{"formula": "HfFeAl", "sg": "Imma", "xc": "r2SCAN meta-GGA", "modulus of rigidity (G) [GPa]": 95.4, "Young modulus [GPa]": 232, "Poisson coefficient": 0.21, "theoretical density [g/cc]": 9.24, "K [GPa]": 135, "A^U": 0.15}
{"formula": "Sc2ZnAl3", "sg": "Fmmm", "xc": "r2SCAN meta-GGA", "modulus of rigidity (G) [GPa]": 73.3, "Young modulus [GPa]": 173, "Poisson coefficient": 0.18, "theoretical density [g/cc]": 3.64, "K [GPa]": 87.3, "A^U": 0.20}